We ran PBEsol on TaTi₃O₇ (C222₁) and found that its cell volume per atom is 10 Å³/atom.